Computed values

Na2ZnO2 (#14); hybrid DFT (HSE06); magnetic moment 0.00 μB per atom